Calculated properties

We ran DFT-r2SCAN on a substitutional Zr impurity at the vanadium site (site 3 of 5) in monoclinic V9Mo2 (C2/m, #12) (doped with 5.56% zirconium) and found that its average DOS within approximately ±0.4 eV of the Fermi level is 1.283 states/eV per atom.
When monoclinic SrY4Se5 (C2/m, #12) is calculated with DFT-PBEsol (remark: without LO-TO splitting), the highest optical phonon frequency at Γ is 219 cm⁻¹.
We ran DFT-r2SCAN on trigonal Al3B3As4Sb2 (P3m1, #156) and found that its bulk modulus K is 84 GPa.
We ran DFT-HSE06 on a neutral missing Ba atom in tetragonal Ba4P2S (I41/amd, #141) (28 atoms per supercell) (remark: doubtful: differences from other cells or methods may come from unequal k-meshes, smearings or other settings) and found that its highest spin magnetic moment among all atomic sites is 0.283 μB.
We ran MACE-MPA-0 (machine-learned potential) on a neutral Cd-on-Sn antisite in ilmenite CdSnO3 (R-3) (40-atom cell, from the pure elements) and found that its formation enthalpy is 4.3 eV.
We ran r²SCAN+D4 on the orthorhombic Ag2SiSeTe2 (010) surface (Cmc21, #36) (11.1 Å thin film) and found that its electron affinity (EA) is 4.1 eV.
We ran DFT-HSE06 on tetragonal CuGa3P2Te2 (P-4m2, #115) and found that its atomic volume is 24 Å³ per atom.
When the trigonal Rb2NaIrBr6 (11-20) surface (P-3m1, #164) (11.0 Å thin film) is calculated with DFT-r2SCAN, the calculated minimum direct energy gap is 1.776 eV.
When monoclinic Ag4C4N4Te3S (Pm, #6) is calculated with DFT-r2SCAN, the mean nearest-neighbor distance dNN(S) is 1.650 angstrom and the mean nearest-neighbor distance dNN(Te) is 2.033 angstrom.
When a neutral missing Mg atom (next to 10 Mg and 2 Nb) in hexagonal Mg14NbBi (P-6m2, #187) (48 atoms per supercell) is calculated with DFT-r2SCAN, the average DOS within approximately ±0.4 eV of the Fermi level is 0.466 states/eV per atom.
We ran HSE12 on the monoclinic Ba4SbBr5 (110) surface (C2/m, #12) (4.7 Å thin film) and found that its calculated electronic band gap is 1.7 eV.
When a (010)-oriented film of Sr4RhAg (thickness ≈ 14 Å, indices referred to the ordered cell) is calculated with HSEsol, the WF is 2.7 eV.
When the tetragonal WRu3 (100) surface (I4/mmm, #139) (7.6 Å thin film) is calculated with DFT-HSE06 (remark: doubtful: it includes the strain energy of another functional's geometry), the specific surface energy is 3.4 J m-2.
When Li substituting for Rh in L12 TaRh3 (Pm-3m) (1 in 24) is calculated with DFT-HSE06, the ΔE_sub is 1.5 eV.
When a substitutional Hf impurity at the Zr site in cubic ZrNbW4 (F-43m, #216) (1/4 substitution) is calculated with BLYP, the average DOS within approximately ±0.4 eV of the Fermi level is 0.662 states/eV per atom.
When MoIr5RhGa (Pmmm) is calculated with DFT-PBEsol, the heat of formation is -0.3 eV atom⁻¹.
We ran PBEsol+D4 on the NaCl-type AmP (110) surface (11.9 Å thin film) and found that its total magnetic moment per atom is 3.0 μB per atom.
We ran DFT-PBEsol on the (110) surface of TiB (Pnma) (4.1 Å film) and found that its WF is 4.0 eV.
When tetragonal Rh4InSn6 (I-42m, #121) is calculated with HISS, the average DOS within approximately ±0.4 eV of the Fermi level is 0.286 states/eV per atom.
We ran DFT-PBEsol on Mg substituting for Co in Heusler FeCo2Ge (Fm-3m) (6.25% Mg) and found that its length of lattice vector a is 5.683 angstrom, its doped-site bond distance d_avg, averaged over the 8 nearest neighbours is 2.549 angstrom and its relative variation of the volume per atom is 1.782 %.
When orthorhombic Ca4AuAgN2 (Amm2, #38) is calculated with DFT-HSE06 (remark: doubtful: it includes the strain energy of another functional's geometry), the heat of formation is -0.7 eV atom⁻¹.
When tetragonal Sn2SeTe (I41/amd, #141) is calculated with DFT-r2SCAN, the R at 589 nm is 69.12 %, the optical constant n at 589 nm is 4.318, the optical constant n at 193 nm is 1.292 and the extinction coefficient k at 193 nm is 1.446.
We ran DFT-HSE06 on the orthorhombic CoGe (100) surface (Pnma, #62) (10.7 Å thin film) (remark: doubtful: the cells may be in different spin or electronic states, so their differences needn't come from the stated change) and found that its average DOS within approximately ±0.2 eV of the Fermi level is 0.162 states/eV per atom.
When monoclinic BiTe2 (C2/m, #12) is calculated with rVV10, the heat of formation is -0.1 eV atom⁻¹.
We ran MS2 on Pb substituting for Ga (6-fold site) in KGa3 (F222) (1 in 18) (remark: doubtful: it includes the strain energy of another functional's geometry) and found that its ΔE_sub is 0.9 eV.
We ran DFT-PBEsol on the monoclinic CoCu2Al (010) surface (C2/m, #12) (4.0 Å thin film) (remark: doubtful) and found that its total magnetic moment per atom is 0.2 μB per atom.
When rhombohedral Sr3Bi2 (R-3, #148) is calculated with optB88-vdW (remark: doubtful: it includes the strain energy of another functional's geometry), the heat of formation is -1.0 eV atom⁻¹.
We ran DFT-HSE06 on KAgO2 (Cmcm) and found that its calculated electronic band gap is 2.6 eV.
We ran DFT-HSE06 on a substitutional Zn impurity at the Ta site in trigonal TaB2 (P-3m1, #164) (1/18 substitution) (remark: doubtful: it includes the strain energy of another functional's geometry) and found that its ΔE_sub is 2.7 eV.
When the orthorhombic MgZr3Pt2PdAl2 (010) surface (Amm2, #38) (12.4 Å thin film) is calculated with DFT-PBEsol, the WF is 4.0 eV.
We ran r²SCAN0 on monoclinic MgCd7Se3Te5 (Cm, #8) and found that its calculated widest DOS gap near the Fermi level EF is 2.420 eV and its calculated E_LUMO − E_HOMO is 2.420 eV.
We ran DFT-HSE06 on monoclinic RaPtBr2Cl4 (C2, #5) and found that its calculated electronic band gap is 2.5 eV.